Calculated properties

HSE06 gives Cu2B2SeS3 (#5) a calculated smallest direct gap of 2.57 eV and a calculated fundamental gap including spin–orbit effects of 2.57 eV. r2SCAN+rVV10 predicts that KCdSnBr5 (#15) has a Sn 5p orbital occupancy per atom of 1.4, a Br 4p orbital occupancy per atom of 5.5 and a bromine 4p band centre (filled states only, valence band top at zero) of -2.46 eV. r2SCAN gives BaMgIn2 (#166) a calculated VBM–CBM gap of 0.0 eV. r2SCAN shifted to the HSE06 gap predicts that Ba3SrRe2N6 (P-3m1) has a n(E ⊥ c) at 589 nm of 2.38 and a c-axis refractive index at 589 nm of 2.31. r2SCAN+rVV10 predicts that Tl2SnGeCl6 (#8) has an energy separation between the two highest valence bands of 0.68 eV. r2SCAN predicts that Co2Ga3 (#164) has a real part of the dielectric function at 633 nm of 0.83 and an imaginary part of the dielectric function at 633 nm of 10. r2SCAN gives Gd2SiO4Te (#57) a formation energy relative to the convex hull of 0.0 meV atom⁻¹, a cohesive energy Ec of 6.42 eV atom⁻¹, a density of 7.29 g/cm^3 and a heat of formation with spin-orbit effects included of -3.123 eV atom⁻¹. r2SCAN gives Sc4MgC2Te (#187) a Vzz at the Mg nucleus of -1.22 ×10²¹ V/m², a (Vxx − Vyy)/Vzz at the Mg site of 0.00, an absolute value of the nuclear quadrupole coupling constant of magnesium of 5.89 MHz, a highest Mg NQR frequency of 1.77 MHz, a Vzz at the C nucleus of 0.47 ×10²¹ V/m² and a (Vxx − Vyy)/Vzz at the C site of 0.00. r2SCAN+rVV10 gives BaSc2Bi2S (P4/mmm) an Im ε_inter at ħω = 0.5 eV of 44, an Im ε_inter at ħω = 0.75 eV of 14, an Im ε_inter at ħω = 1 eV of 10, an Im ε_inter at ħω = 1.25 eV of 9.2, an Im ε_inter at ħω = 1.5 eV of 7.8 and an Im ε_inter at ħω = 2 eV of 11. r2SCAN gives KLiTiO3 (Cmcm) a K 3p orbital occupancy per atom of 6.0, a potassium 3p band centre (filled states only, valence band top at zero) of -11.64 eV, a Ti 3d orbital occupancy per atom of 2.1, a titanium 3d band centre (filled states only, valence band top at zero) of -2.41 eV, an O 2p orbital occupancy per atom of 5.0 and an oxygen 2p band centre (filled states only, valence band top at zero) of -1.64 eV. r2SCAN predicts that Rb5SiO4(OH) (#12) has a linear pressure coefficient of Eg of 185 meV/GPa, a calculated band gap volume deformation potential of -6.03 eV, a calculated derivative of the smallest direct gap with respect to ln V of -5.80 eV and a bulk modulus B of 32.6 GPa. r2SCAN+rVV10 gives AgAsP2Se6 (#148) an E_form of -0.1 eV atom⁻¹. r2SCAN with spin–orbit coupling predicts that LiCaI3 (P21/m) has a r2SCAN band gap with spin-orbit coupling of 3.86 eV. r2SCAN gives Ba6Rh2PdAg (R3) a Drude plasma frequency of 2.19 eV, an rms Fermi velocity ⟨v_F²⟩^(1/2) of 3.25 ×10⁵ m/s, a ρλ of 35.3 ×10⁻¹⁶ Ω m², an ωp,min of 1.91 eV, a ħω_p (max) of 2.66 eV and a resistivity–mean free path product along the best axis of 25.5 ×10⁻¹⁶ Ω m². r2SCAN gives CrNi3Rh4 (#51) a saturation magnetic polarisation Js of 0.24 T and a DOS spin polarization at EF of -60 %. r2SCAN+rVV10 gives Mg(N3)2·6H2O (#69) a me*[010] of 1.2 mₑ, an electron m* (∥ a) of 2.8 mₑ and an electron effective mass along [001] of 3.7 mₑ.